DFT results

Within DFT-r2SCAN, Cd5SSeTe3 (No. 160) (29% unlike-species pairs, R3m ordering) is found to have an energy measured from that of the R3m ordering with an unlike-pair fraction of 14% of 1.272 meV/atom.
Within DFT-r2SCAN, Ga2AlB2P5 (No. 160) (43% unlike-species pairs, R3m ordering) is found to have an energy measured from that of the R3m ordering with an unlike-pair fraction of 14% of 13.34 meV/atom.
InGaAl3Sb5 (No. 160) (29% unlike-species pairs, R3m ordering) was studied in DFT-HSE06 (remark: doubtful: it includes the strain energy of another functional's geometry), where its energy measured from that of the R3m ordering with an unlike-pair fraction of 14% equals -0.596 meV/atom.
Within DFT-PBEsol, GaAl3BAs5 (No. 160) (29% unlike-species pairs, R3m ordering) is found to have an energy measured from that of the R3m ordering with an unlike-pair fraction of 14% of 7.807 meV/atom.
Mg3Hg4Se7 (No. 160) (43% unlike-species pairs, R3m ordering) was studied in OFR2 (remark: doubtful: it includes the strain energy of another functional's geometry), where its energy measured from that of the R3m ordering with an unlike-pair fraction of 14% equals 2.369 meV/atom.